[HSE06] Cu2LiNaSe4Ti (P-42m, #111) (remark: doubtful: it includes the strain energy of another functional's geometry): energy of mixing from NaCu3TiSe4 and NaLi3TiSe4 in the P-43m structure = -6.058 meV/atom